Relaxed structures from a DFT study of B on Si's site next to C on Si's site in SiC (F-43m)

They can include metastable forms and reference structures, such as a clean host or a free molecule. Learned potentials proposed many of the starting structures, and made any amorphous part.

A periodic cell (BC129Si126, charge +1), relaxed in DD-r2SCAN (15.3% exact exchange):
256
Lattice="-8.6887 8.6887 8.6887 8.6887 -8.6887 8.6887 8.6887 8.6887 -8.6887" pbc="T T T"
C 7.598 7.606 -7.598
Si 8.683 6.521 -6.508
Si 6.512 8.688 -6.513
C 7.602 5.428 -5.428
C 5.433 7.593 -5.434
C 7.59 9.784 -5.429
C 5.336 11.947 -5.337
Si 4.35 8.665 -4.351
Si 4.342 4.345 -4.342
Si 8.69 4.343 -4.341
Si 6.519 6.509 -4.341
Si 6.517 10.851 -4.316
C 3.701 11.964 -3.702
C 3.253 3.261 -3.254
C 7.602 3.259 -3.255
C 11.948 3.256 -3.257
C 5.431 5.429 -3.253
C 9.778 5.428 -3.256
C 3.26 7.602 -3.261
C 7.61 7.593 -3.255
C 5.457 9.737 -3.263
Si 4.342 2.176 -2.169
Si 13.033 2.171 -2.172
Si 2.165 4.347 -2.166
Si 6.521 4.344 -2.165
Si 10.863 4.342 -2.17
Si 4.345 6.513 -2.168
Si 8.698 6.51 -2.165
Si 2.188 8.711 -2.189
Si 6.533 8.664 -2.159
Si 4.43 10.889 -2.216
B 1.904 13.293 -1.905
C 1.152 12.063 -1.153
C 3.145 14.041 -1.161
C 3.254 1.09 -1.083
C 11.943 1.086 -1.086
C 1.073 3.261 -1.074
C 5.43 3.26 -1.082
C 9.774 3.255 -1.084
C 3.257 5.432 -1.082
C 7.613 5.43 -1.073
C 1.097 7.623 -1.098
C 5.432 7.6 -1.08
C 3.271 9.838 -1.144
C 7.604 9.77 -1.081
Si -0.008 0.008 0.007
Si 13.025 0.001 0.001
Si 2.168 2.176 0.005
Si 6.513 2.169 -0.001
Si 10.855 2.169 -0.002
Si 15.196 2.176 0.004
Si 4.346 4.346 0.005
Si 8.703 4.342 0.015
Si -0.013 4.354 0.012
Si 2.173 6.527 -0.006
Si 6.522 6.513 0.011
Si 0.011 8.707 -0.011
Si 4.35 8.713 -0.019
Si 2.183 10.921 -0.036
Si 4.298 13.028 -0.025
Si -0.004 13.056 0.003
Si 2.15 15.206 0.001
C 1.079 1.092 1.091
C 5.426 1.077 1.077
C 9.769 1.081 1.084
C 14.117 1.095 1.098
C -1.12 3.26 1.119
C 3.256 3.261 1.088
C 7.605 3.258 1.089
C 11.947 3.255 1.089
C 1.082 5.438 1.086
C 5.436 5.431 1.095
C 9.808 5.427 1.117
C -1.081 7.615 1.08
C 3.259 7.623 1.069
C 7.613 7.595 1.098
C 1.099 9.805 1.056
C 5.432 9.779 1.084
C -1.079 11.951 1.078
C 3.258 11.952 1.09
C 1.079 14.127 1.096
Si 2.167 -0.001 2.171
Si 6.514 -0.003 2.167
Si 10.847 -0.024 2.155
Si -0.005 2.176 2.18
Si 4.343 2.169 2.168
Si 8.686 2.173 2.169
Si 13.004 2.162 2.171
Si 2.172 4.349 2.171
Si 6.526 4.343 2.185
Si 10.901 4.337 2.207
Si -2.2 4.375 2.2
Si -0.003 6.526 2.168
Si 4.346 6.526 2.167
Si 8.703 6.506 2.191
Si -2.168 8.7 2.167
Si 2.172 8.706 2.158
Si 6.521 8.686 2.174
Si 0.007 10.868 2.165
Si 4.343 10.863 2.173
Si -2.172 13.035 2.171
Si 2.171 13.037 2.178
C 11.951 1.048 3.231
C 1.083 7.611 3.25
C 3.258 -3.256 3.26
C 1.082 -1.081 3.262
C 5.429 -1.086 3.255
C 9.768 -1.089 3.256
C 3.257 1.083 3.255
C 7.604 1.091 3.256
C 1.083 3.261 3.259
C 5.43 3.257 3.257
C 9.779 3.27 3.256
C -1.097 5.432 3.263
C 3.257 5.438 3.253
C 7.625 5.424 3.283
C -3.257 7.618 3.256
C 5.433 7.603 3.259
C 9.804 7.558 3.29
C -1.083 9.781 3.253
C 3.258 9.776 3.257
C -3.258 11.948 3.258
C 1.087 11.948 3.259
Si 4.347 -4.342 4.346
Si 8.682 -4.343 4.342
Si 2.172 -2.17 4.348
Si 6.521 -2.163 4.342
Si 10.856 -2.175 4.343
Si 4.344 0 4.344
Si 8.707 0.024 4.338
Si 2.172 2.171 4.343
Si 6.515 2.174 4.344
Si 10.904 2.2 4.258
Si -0.001 4.345 4.344
Si 4.342 4.346 4.341
Si -2.21 6.504 4.327
Si 2.17 6.522 4.339
Si 6.52 6.513 4.347
Si -4.348 8.697 4.347
Si -0.013 8.684 4.339
Si 4.344 8.688 4.344
Si -2.172 10.864 4.345
Si 2.169 10.859 4.345
Si -0.001 0.001 4.352
Si 8.712 4.339 4.39
C -4.392 4.482 4.392
Si 10.891 6.471 4.416
C -3.388 5.336 5.307
C 7.6 -5.428 5.431
C 5.435 -3.251 5.431
C 9.77 -3.257 5.431
C 3.259 -1.085 5.433
C 7.619 -1.066 5.429
C 1.085 1.086 5.433
C 5.431 1.088 5.43
C 9.832 1.15 5.417
C -1.09 3.255 5.43
C 3.257 3.256 5.429
C 7.598 3.263 5.43
C 1.082 5.431 5.425
C 5.428 5.433 5.43
C -5.438 7.617 5.437
C -1.115 7.581 5.424
C 3.255 7.604 5.429
C 7.611 7.594 5.435
C -3.262 9.778 5.431
C 1.077 9.769 5.43
C 5.433 9.772 5.431
C 9.849 5.352 5.543
Si 8.683 -6.512 6.52
Si 6.517 -4.339 6.516
Si 4.349 -2.167 6.518
Si 8.694 -2.162 6.515
Si 2.174 -0.002 6.522
Si 6.53 0.017 6.516
Si 0.001 2.169 6.522
Si 4.343 2.17 6.519
Si 8.724 2.232 6.505
Si -2.208 4.337 6.476
Si 2.17 4.342 6.513
Si 6.51 4.348 6.517
Si -4.417 6.471 6.486
Si -0.011 6.513 6.506
Si 4.34 6.518 6.516
Si 8.687 6.517 6.538
Si -6.523 8.699 6.523
Si -2.193 8.673 6.51
Si 2.166 8.686 6.514
Si 6.517 8.688 6.521
Si -0.007 10.856 6.517
C 7.597 -7.597 7.609
C 5.429 -5.427 7.605
C 3.263 -3.257 7.606
C 7.602 -3.25 7.606
C 1.092 -1.091 7.612
C 5.438 -1.078 7.605
C 3.258 1.08 7.611
C 7.632 1.116 7.589
C -3.257 3.27 7.597
C 1.083 3.255 7.603
C 5.428 3.26 7.601
C -1.117 5.427 7.569
C 3.255 5.428 7.598
C 7.591 5.438 7.609
C -7.61 7.612 7.61
C -3.291 7.558 7.573
C 1.076 7.598 7.596
C 5.426 7.607 7.606
C -1.1 9.763 7.598
Si 4.344 -4.344 8.689
Si 2.182 -2.176 8.699
Si 6.52 -2.163 8.69
Si 0.006 -0.006 8.699
Si 4.349 -0.005 8.7
Si -2.169 2.173 8.691
Si 2.171 2.167 8.695
Si 6.523 2.179 8.681
Si -0.015 4.342 8.674
Si 4.34 4.343 8.687
Si -2.191 6.506 8.673
Si 2.164 6.51 8.679
Si 6.507 6.521 8.694
Si -4.353 8.676 8.675
Si -0.011 8.682 8.682
C 5.425 -3.256 9.785
C 3.264 -1.108 9.803
C 1.09 1.075 9.788
C 5.435 1.093 9.771
C -1.089 3.258 9.772
C 3.255 3.259 9.775
C -3.283 5.424 9.751
C 1.073 5.43 9.764
C 5.427 5.428 9.774
C -5.436 7.594 9.765
C -1.099 7.595 9.763
C 3.254 7.593 9.766
Si 4.361 -2.185 10.898
Si 2.178 -0.016 10.881
Si 0.001 2.169 10.863
Si 4.343 2.175 10.86
Si -2.185 4.343 10.851
Si 2.164 4.344 10.856
Si -4.348 6.513 10.857
Si -0.012 6.513 10.854
Si 4.34 6.509 10.858
C -3.258 3.257 11.947
C 1.082 3.26 11.947
C -1.096 5.431 11.94
C 3.253 5.429 11.945
C -1.078 1.077 11.95
C 3.257 1.089 11.95
C 3.381 -3.353 12.076
Si 0.013 -0.013 13.041
Si -2.169 2.169 13.034
Si 2.169 2.176 13.035
C 1.083 1.09 14.123

A periodic cell (BC129Si126, net moment 1 μB), relaxed in DD-r2SCAN (15.3% exact exchange):
256
Lattice="-8.6887 8.6887 8.6887 8.6887 -8.6887 8.6887 8.6887 8.6887 -8.6887" pbc="T T T"
B 8.452 8.914 -8.452
C 7.664 7.711 -7.665
Si 8.694 6.57 -6.549
Si 6.516 8.706 -6.517
C 7.61 5.457 -5.454
C 5.435 7.606 -5.436
C 7.593 9.782 -5.419
Si 8.688 4.36 -4.357
Si 4.345 4.344 -4.346
Si 6.519 6.52 -4.349
Si 4.344 8.691 -4.345
C 3.259 3.258 -3.26
C 7.602 3.266 -3.266
C 11.949 3.257 -3.256
C 5.43 5.431 -3.261
C 9.774 5.432 -3.258
C 3.258 7.602 -3.258
C 7.6 7.603 -3.255
C 5.427 9.776 -3.254
C 3.257 11.948 -3.257
Si 8.687 2.176 -2.176
Si 13.037 2.168 -2.168
Si 2.169 4.337 -2.17
Si 6.502 4.333 -2.176
Si 10.861 4.344 -2.172
Si 4.342 6.514 -2.171
Si 8.683 6.513 -2.171
Si 2.17 8.69 -2.171
Si 6.514 8.688 -2.169
Si 4.342 10.862 -2.169
Si 2.173 13.036 -2.174
C 11.943 1.088 -1.084
C 5.401 3.229 -1.094
C 14.127 3.247 -1.08
C 1.082 3.255 -1.083
C 9.773 3.26 -1.086
C 3.253 5.426 -1.087
C 7.592 5.422 -1.086
C 1.083 7.603 -1.084
C 5.427 7.601 -1.084
C 9.773 7.6 -1.086
C 3.258 9.776 -1.082
C 1.087 11.953 -1.087
C 16.356 1.008 -0.973
Si 8.687 -0.001 0
Si 13.027 0.003 0.004
Si 2.108 2.092 -0.047
Si 6.505 2.165 -0.007
Si 10.858 2.176 0.003
Si 15.208 2.165 0.017
Si -0.002 4.34 0.002
Si 4.323 4.319 -0.008
Si 8.683 4.342 0
Si 2.17 6.515 0
Si 6.508 6.509 0.001
Si -0.003 8.691 0.002
Si 4.346 8.689 0.005
Si 8.688 8.687 0.001
Si 2.172 10.865 0.001
Si 0.009 13.057 -0.01
C 0.972 1.008 1.02
C 1.091 14.169 1.049
C 3.257 -1.079 1.088
C 7.602 -1.09 1.089
C 11.943 -1.086 1.088
C 5.403 1.078 1.058
C 9.772 1.086 1.086
C 14.107 1.093 1.095
C 3.226 3.202 1.052
C -1.094 3.264 1.094
C 7.594 3.254 1.081
C 11.943 3.267 1.094
C 1.083 5.427 1.085
C 5.416 5.415 1.08
C 9.771 5.431 1.086
C -1.092 7.604 1.091
C 3.257 7.602 1.087
C 7.599 7.599 1.086
C 1.087 9.778 1.087
C 5.437 9.775 1.096
C -1.078 11.963 1.077
C 3.259 11.952 1.088
Si 2.127 -0.006 2.146
Si 4.343 -2.169 2.173
Si 8.687 -2.179 2.18
Si 13.037 -2.169 2.169
Si 6.503 -0.003 2.161
Si 10.857 0 2.174
Si -0.018 2.165 2.168
Si 4.326 2.158 2.157
Si 8.683 2.171 2.168
Si 13.025 2.179 2.179
Si 2.165 4.322 2.154
Si 6.508 4.339 2.168
Si -2.178 4.35 2.177
Si 10.856 4.356 2.182
Si -0.002 6.516 2.173
Si 4.341 6.511 2.169
Si 8.686 6.516 2.172
Si -2.18 8.694 2.179
Si 2.174 8.69 2.175
Si 6.528 8.686 2.185
Si 0.001 10.87 2.167
Si 4.348 10.862 2.179
Si -2.165 13.048 2.164
Si 2.172 13.057 2.156
C 3.234 1.079 3.239
C 1.08 3.247 3.249
C 5.418 3.25 3.248
C 3.253 5.417 3.246
C 1.087 11.963 3.246
C 3.26 -3.255 3.259
C 7.608 -3.273 3.272
C 11.949 -3.257 3.258
C 1.083 -1.082 3.265
C 5.429 -1.088 3.259
C 9.772 -1.087 3.261
C 7.593 1.086 3.251
C 11.942 1.087 3.261
C -3.265 3.266 3.265
C 9.771 3.258 3.256
C -1.091 5.435 3.262
C 7.597 5.429 3.256
C -3.277 7.608 3.276
C 1.086 7.603 3.257
C 5.429 7.601 3.259
C -1.085 9.781 3.255
C 3.263 9.776 3.264
C -3.253 11.956 3.252
Si 2.171 -2.17 4.345
Si 6.519 -2.178 4.348
Si 10.859 -2.174 4.346
Si -0.004 0.003 4.349
Si 4.333 -0.001 4.335
Si 8.683 0 4.342
Si 2.168 2.168 4.34
Si 6.509 2.174 4.34
Si 10.857 2.173 4.346
Si -0.005 4.343 4.341
Si 4.342 4.341 4.34
Si 8.685 4.343 4.339
Si -2.179 6.524 4.348
Si 2.171 6.511 4.338
Si 6.515 6.52 4.345
Si 0 8.692 4.342
Si -2.172 10.867 4.34
Si 2.173 10.869 4.34
Si -2.18 2.179 4.352
Si -4.351 4.355 4.35
Si -4.366 8.707 4.366
Si 4.353 8.688 4.355
C 5.442 -3.272 5.435
C 9.775 -3.263 5.435
C 3.26 -1.088 5.431
C 7.601 -1.086 5.431
C 1.083 1.088 5.433
C 5.424 1.087 5.425
C 9.77 1.088 5.43
C -1.094 3.267 5.434
C 3.256 3.257 5.427
C 7.6 3.263 5.429
C 1.085 5.427 5.427
C 5.429 5.433 5.428
C 9.777 5.425 5.418
C -3.279 5.454 5.433
C -1.086 7.605 5.43
C 3.257 7.6 5.428
C 7.6 7.61 5.431
C -3.255 9.778 5.426
C 1.086 9.78 5.426
C -5.52 7.712 5.52
C 5.449 9.767 5.454
Si 6.534 -4.367 6.523
Si 4.35 -2.178 6.517
Si 8.688 -2.174 6.518
Si 2.173 0.001 6.518
Si 6.513 0.001 6.514
Si -0.004 2.176 6.519
Si 4.348 2.18 6.515
Si 8.687 2.176 6.516
Si 2.172 4.344 6.516
Si -2.183 4.356 6.52
Si 6.532 4.368 6.516
Si -4.37 6.549 6.525
Si -0.001 6.515 6.515
Si 4.343 6.518 6.517
Si 8.725 6.565 6.482
C -6.492 8.678 6.491
Si -2.173 8.69 6.514
Si 2.17 8.689 6.515
Si -4.383 10.822 6.501
Si 6.542 8.683 6.561
C -7.326 7.639 7.325
C -5.551 9.645 7.475
C 3.261 -3.262 7.603
C 7.603 -3.261 7.605
C 5.431 -1.086 7.602
C -1.087 1.086 7.604
C 3.262 1.091 7.602
C 7.601 1.089 7.601
C -3.256 3.258 7.605
C 1.086 3.26 7.604
C 5.442 3.274 7.601
C -5.419 5.425 7.6
C -1.087 5.431 7.605
C 3.257 5.432 7.603
C 7.639 5.481 7.597
C -3.256 7.601 7.602
C 1.085 7.6 7.603
C 5.423 7.606 7.605
C -1.087 9.775 7.6
Si -4.381 8.675 8.649
Si 4.347 -4.346 8.693
Si 2.173 -2.173 8.689
Si 6.515 -2.172 8.69
Si 4.346 0.003 8.688
Si -2.169 2.171 8.693
Si 2.176 2.176 8.689
Si 6.521 2.181 8.687
Si -4.339 4.343 8.691
Si -0.001 4.342 8.693
Si 4.356 4.36 8.688
Si -2.173 6.516 8.691
Si 2.17 6.513 8.693
Si -6.483 6.565 8.652
Si 6.548 6.57 8.682
C 5.426 -3.254 9.779
C 3.258 -1.084 9.774
C 1.088 1.086 9.775
C 5.433 1.092 9.773
C -1.082 3.254 9.783
C 3.265 3.266 9.774
C -3.257 5.429 9.78
C 1.086 5.422 9.785
C 5.453 5.457 9.766
Si 4.34 -2.165 10.867
Si 2.174 0.001 10.861
Si 0.007 2.165 10.872
Si 4.348 2.178 10.86
Si -2.169 4.339 10.869
Si 2.175 4.333 10.875
C 1.086 -1.087 11.944
C 3.262 1.089 11.943
C 3.255 -3.234 11.967
C -1.059 1.078 11.973
C -3.249 3.25 11.958
C 1.093 3.229 11.975
Si -4.34 4.341 13.035
Si 2.163 -2.14 13.058
Si 0.039 -0.014 13.069
Si 2.187 2.133 13.072
Si -2.157 2.158 13.05
Si 0.007 4.319 13.054
C 1.213 0.957 14.239
C -1.052 3.202 14.151
Si 0.046 2.092 15.268

A periodic cell (BC129Si126, charge -1), relaxed in DD-r2SCAN (15.3% exact exchange):
256
Lattice="-8.6887 8.6887 8.6887 8.6887 -8.6887 8.6887 8.6887 8.6887 -8.6887" pbc="T T T"
C 7.608 5.458 -5.458
C 11.947 5.428 -5.429
C 9.773 7.601 -5.431
C 7.6 9.774 -5.432
Si 6.522 6.523 -4.357
Si 10.859 6.516 -4.348
Si 6.513 10.861 -4.347
C 7.601 3.266 -3.267
C 5.433 5.435 -3.265
C 9.776 5.43 -3.259
C 3.265 7.603 -3.267
C 7.602 7.605 -3.259
C 5.426 9.78 -3.258
Si 8.687 2.176 -2.176
Si 2.171 4.34 -2.172
Si 6.513 4.345 -2.175
Si 10.864 4.339 -2.172
Si 4.345 6.516 -2.175
Si 8.688 6.516 -2.172
Si 2.174 8.691 -2.176
Si 6.513 8.691 -2.172
Si 4.331 10.873 -2.173
C 7.601 1.088 -1.087
C 11.947 1.084 -1.084
C 14.145 3.23 -1.079
C 5.425 3.254 -1.088
C 9.774 3.258 -1.086
C 3.257 5.429 -1.087
C 7.6 5.429 -1.086
C 1.088 7.603 -1.087
C 5.428 7.602 -1.086
C 3.256 9.776 -1.085
C 7.599 9.777 -1.085
C 5.42 11.956 -1.084
C 3.228 14.146 -1.079
Si 8.687 0.002 0.003
Si 2.132 2.125 -0.019
Si 15.244 2.127 0.011
Si 6.513 2.172 0.002
Si 10.861 2.172 0.002
Si -0.001 4.339 0
Si 4.33 4.33 0
Si 8.687 4.345 0.003
Si 13.044 4.33 0.004
Si 2.173 6.516 0.002
Si 6.512 6.513 0.003
Si 10.863 6.512 0.003
Si 4.343 8.69 0.002
Si 8.687 8.688 0.003
Si 2.167 10.869 -0.003
Si 6.509 10.864 0.002
Si 4.323 13.05 -0.001
Si 2.096 15.247 -0.02
C 0.965 0.954 0.955
C 7.601 -1.088 1.089
C 11.947 -1.084 1.085
C 5.425 1.083 1.083
C 9.772 1.092 1.092
C 14.116 1.087 1.087
C 3.229 3.229 1.079
C 7.6 3.259 1.088
C 11.944 3.26 1.091
C 1.084 5.429 1.085
C 5.422 5.421 1.087
C 9.773 5.431 1.088
C -1.09 7.603 1.089
C 3.261 7.602 1.091
C 7.6 7.6 1.087
C 1.087 9.776 1.087
C 5.431 9.773 1.09
C 3.257 11.948 1.088
C 1.085 14.119 1.085
Si 2.132 -0.019 2.126
Si 15.244 0.01 2.127
Si -0.014 2.126 2.127
Si 0.013 15.242 2.125
Si 8.687 -2.176 2.177
Si 6.513 0.001 2.173
Si 10.861 0.002 2.173
Si 4.333 2.165 2.166
Si 8.688 2.185 2.186
Si 13.033 2.172 2.173
Si 2.166 4.333 2.166
Si 6.516 4.346 2.18
Si 10.856 4.35 2.185
Si -0.002 6.516 2.173
Si 4.35 6.514 2.182
Si 8.687 6.516 2.182
Si 2.176 8.69 2.177
Si 6.518 8.685 2.182
Si -0.002 10.871 2.163
Si 4.345 10.861 2.176
Si 2.167 13.038 2.166
C 14.145 -1.08 3.23
C 3.229 1.078 3.23
C 1.079 3.228 3.229
C 7.601 -3.267 3.267
C 5.425 -1.089 3.255
C 9.774 -1.086 3.259
C 7.6 1.088 3.26
C 11.944 1.09 3.26
C 5.422 3.254 3.254
C 9.769 3.279 3.279
C 14.113 3.261 3.262
C -1.09 5.429 3.258
C 3.253 5.423 3.255
C 7.6 5.431 3.262
C 11.928 5.439 3.278
C -3.269 7.604 3.268
C 1.085 7.602 3.258
C 5.443 7.597 3.273
C 9.772 7.603 3.262
C -1.087 9.779 3.255
C 3.268 9.772 3.269
C 7.606 9.759 3.273
C 1.087 11.948 3.257
C 5.435 11.939 3.267
Si 6.513 -2.175 4.346
Si 10.864 -2.173 4.34
Si -0.001 -0.001 4.34
Si 4.33 -0.001 4.331
Si 8.687 0.002 4.345
Si 13.044 0.004 4.33
Si 2.166 2.165 4.333
Si 6.516 2.18 4.346
Si -0.004 4.33 4.33
Si 4.347 4.345 4.346
Si -2.179 6.516 4.348
Si 2.173 6.514 4.342
Si -0.002 8.691 4.342
Si -2.175 10.864 4.34
Si 2.175 10.86 4.346
Si 0.001 13.046 4.329
Si 4.346 13.028 4.346
Si 8.689 -4.36 4.358
Si 10.856 2.184 4.351
Si 8.691 4.393 4.394
Si 13.019 4.35 4.351
Si 6.551 6.521 4.384
Si 10.817 6.518 4.392
Si 4.364 8.683 4.361
Si 8.682 8.651 4.385
Si 6.525 10.844 4.359
C 11.947 -5.43 5.428
C 5.433 -3.265 5.435
C 9.776 -3.259 5.431
C 3.257 -1.088 5.43
C 7.6 -1.087 5.43
C 1.084 1.085 5.43
C 5.422 1.087 5.422
C 9.773 1.087 5.431
C -1.09 3.257 5.43
C 3.253 3.254 5.424
C 7.6 3.262 5.432
C 11.928 3.277 5.44
C -3.267 5.435 5.436
C 1.084 5.421 5.422
C 5.429 5.429 5.43
C -1.088 7.603 5.43
C 3.258 7.6 5.432
C -3.261 9.776 5.43
C 1.085 9.775 5.43
C 3.267 11.938 5.436
C 7.608 -5.459 5.459
C 9.702 5.523 5.523
C 7.668 7.534 5.503
C 5.468 9.755 5.462
Si 6.522 -4.357 6.523
Si 4.346 -2.175 6.517
Si 8.688 -2.173 6.517
Si 2.173 0.002 6.517
Si 6.512 0.002 6.513
Si -0.002 2.172 6.517
Si 4.35 2.182 6.515
Si 8.687 2.181 6.517
Si -2.179 4.347 6.517
Si 2.173 4.342 6.514
Si 6.551 4.383 6.522
Si 10.817 4.392 6.519
Si -4.365 6.523 6.524
Si -0.002 6.512 6.513
Si 4.352 6.516 6.517
Si -2.176 8.689 6.517
Si 2.173 8.688 6.516
Si 4.362 10.845 6.523
Si -4.356 10.852 6.517
B 8.658 6.56 6.561
Si 6.588 8.636 6.55
C 7.668 5.502 7.535
C 9.773 -5.432 7.602
C 3.265 -3.267 7.604
C 7.602 -3.259 7.605
C 1.088 -1.087 7.603
C 5.428 -1.086 7.603
C 3.261 1.09 7.602
C 7.6 1.086 7.6
C 1.085 3.258 7.603
C 5.443 3.273 7.597
C 9.772 3.262 7.604
C -1.088 5.429 7.604
C 3.258 5.431 7.601
C -3.261 7.603 7.604
C 1.084 7.601 7.602
C 5.429 7.601 7.602
C -5.444 9.763 7.597
C 9.593 7.659 7.66
C 7.72 9.648 7.722
Si 6.588 6.549 8.637
Si 6.513 -2.173 8.692
Si 4.343 0.001 8.691
Si 8.687 0.002 8.689
Si 2.176 2.176 8.691
Si 6.518 2.182 8.685
Si -0.002 4.342 8.691
Si 4.364 4.36 8.683
Si 8.682 4.384 8.652
Si -2.176 6.516 8.689
Si 2.173 6.516 8.688
Si -4.357 8.685 8.686
Si 4.351 8.684 8.685
C 8.681 8.66 8.66
C 7.72 7.721 9.648
C 7.6 -5.432 9.775
C 5.426 -3.259 9.781
C 3.256 -1.086 9.777
C 1.087 1.087 9.776
C 5.431 1.089 9.774
C -1.087 3.254 9.78
C 3.268 3.268 9.773
C 7.606 3.273 9.76
C -3.261 5.429 9.776
C 1.085 5.43 9.776
C 5.468 5.461 9.756
C -5.444 7.596 9.763
Si 6.525 4.358 10.845
Si 4.362 6.522 10.845
Si 6.513 -4.348 10.862
Si 4.331 -2.173 10.874
Si 2.167 -0.004 10.869
Si 6.509 0.002 10.865
Si -0.002 2.162 10.872
Si 4.345 2.175 10.861
Si -2.175 4.34 10.865
Si 2.175 4.345 10.861
Si -4.356 6.517 10.853
C 3.257 1.088 11.948
C 1.087 3.257 11.949
C 5.435 3.266 11.94
C 3.267 5.435 11.939
Si 2.167 2.165 13.039
Si 4.346 4.346 13.029
Si 4.323 -0.002 13.05
C 3.228 -1.08 14.147
C 1.085 1.085 14.119
Si 2.096 -0.021 15.247
Si 0.013 2.125 15.243
